## interstitial F near the interface of amorphous HfO2 on amorphous InGa3Zn2O8, 5.4 Å into the amorphous InGa3Zn2O8 from interface 1, bonded to 1 Ga at charge +1, bonded to 2 Zn at charge -1
HISS results
remark: one site in one model; a metastable level in HSE06; the glass itself may hold the carrier; includes a wider rearrangement of the stack; involves a charge at which the stack's own anions bond to each other; the defect moves or rebonds away from this site; the same calculation in HSE06 missed its lab check
E(+1/0) − E_V, with E_V of amorphous InGa3Zn2O8: 3.17 eV

## C on O's site with added H near the interface of amorphous Al2O3 on amorphous InGa3Zn2O8, 5.9 Å into the amorphous InGa3Zn2O8 from interface 1
HSE06 results
remark: one site in one model; a metastable level; the glass itself may hold the carrier; this method missed its lab check
E(+2/+1) − E_V, with E_V of amorphous InGa3Zn2O8: 2.37 eV